Task: estimate the r2SCAN meta-GGA result for monoclinic ScWN₃ (P2₁/m).
Answer: field gradient Vzz (Sc) 4.67 ×10²¹ V/m², field gradient's asymmetry (Sc) 0.71, quadrupole coupling size (Sc) 24.8 MHz, highest NQR line (Sc) 5.03 MHz, field gradient Vzz (W) -15.0 ×10²¹ V/m² and field gradient's asymmetry (W) 0.89

Q: What does r2SCAN meta-GGA give for ZnRhF5 (C2/c)?
A: The field gradient Vzz (Zn) is -5.95 ×10²¹ V/m², the field gradient's asymmetry (Zn) is 0.08, the quadrupole coupling size (Zn) is 17.6 MHz, the highest NQR line (Zn) is 5.26 MHz, the field gradient Vzz (Rh) is -6.34 ×10²¹ V/m² and the field gradient's asymmetry (Rh) is 0.95.

Task: estimate the r2SCAN+rVV10 result for Sr3MgBr8 (C222).
Answer: field gradient Vzz (Mg) -0.32 ×10²¹ V/m², field gradient's asymmetry (Mg) 0.06, quadrupole coupling size (Mg) 1.55 MHz and highest NQR line (Mg) 0.466 MHz

Q: What does r2SCAN meta-GGA give for monoclinic La₆YIn₂ (C2/m)?
A: The field gradient Vzz (Y) is 4.04 ×10²¹ V/m², the field gradient's asymmetry (Y) is 0.04, the field gradient Vzz (In) is 4.73 ×10²¹ V/m², the field gradient's asymmetry (In) is 0.72, the quadrupole coupling size (In) is 88.4 MHz and the highest NQR line (In) is 14.1 MHz.

Q: What does r2SCAN+U+rVV10 give for orthorhombic CrF₅ (chromium pentafluoride) (P2₁2₁2₁)?
A: The field gradient Vzz (Cr) is 4.43 ×10²¹ V/m², the field gradient's asymmetry (Cr) is 0.42, the quadrupole coupling size (Cr) is 16.1 MHz and the highest NQR line (Cr) is 8.26 MHz.

Q: What does r2SCAN meta-GGA give for La2RhSn3 (Cm)?
A: The field gradient Vzz (Rh) is -3.53 ×10²¹ V/m² and the field gradient's asymmetry (Rh) is 0.57.

Q: What does r2SCAN meta-GGA give for tetragonal Y₂MgSn (P4/mmm)?
A: The field gradient Vzz (Y) is -2.21 ×10²¹ V/m², the field gradient's asymmetry (Y) is 0.65, the field gradient Vzz (Mg) is -1.50 ×10²¹ V/m², the field gradient's asymmetry (Mg) is 0.00, the quadrupole coupling size (Mg) is 7.23 MHz and the highest NQR line (Mg) is 2.17 MHz.

Q: What does r2SCAN meta-GGA give for orthorhombic Pd₂NiSi (Cmcm)?
A: The field gradient Vzz (Pd) is 2.44 ×10²¹ V/m², the field gradient's asymmetry (Pd) is 0.10, the quadrupole coupling size (Pd) is 39.0 MHz, the highest NQR line (Pd) is 11.7 MHz, the field gradient Vzz (Ni) is 4.19 ×10²¹ V/m² and the field gradient's asymmetry (Ni) is 0.74.

Task: estimate the r2SCAN meta-GGA result for Na3AuO2 (P42/mnm).
Answer: field gradient Vzz (O) 10.6 ×10²¹ V/m², field gradient's asymmetry (O) 0.05, quadrupole coupling size (O) 6.55 MHz and highest NQR line (O) 1.96 MHz

Q: What does r2SCAN meta-GGA give for orthorhombic YbPdIn₂ (Cmcm)?
A: The field gradient Vzz (Pd) is 5.45 ×10²¹ V/m², the field gradient's asymmetry (Pd) is 0.63, the quadrupole coupling size (Pd) is 87.0 MHz, the highest NQR line (Pd) is 24.5 MHz, the field gradient Vzz (In) is 7.44 ×10²¹ V/m² and the field gradient's asymmetry (In) is 0.41.

Q: What does r2SCAN meta-GGA give for tetragonal CaScRh (P4/nmm)?
A: The field gradient Vzz (Ca) is 0.07 ×10²¹ V/m², the field gradient's asymmetry (Ca) is 0.00, the quadrupole coupling size (Ca) is 0.073 MHz, the highest NQR line (Ca) is 0.016 MHz, the field gradient Vzz (Sc) is 0.78 ×10²¹ V/m² and the field gradient's asymmetry (Sc) is 0.00.

Task: estimate the r2SCAN meta-GGA result for orthorhombic La₂CoB₁₀ (Pbam).
Answer: field gradient Vzz (La) 5.74 ×10²¹ V/m², field gradient's asymmetry (La) 0.32, quadrupole coupling size (La) 28.6 MHz, highest NQR line (La) 6.06 MHz, field gradient Vzz (Co) 6.11 ×10²¹ V/m² and field gradient's asymmetry (Co) 0.29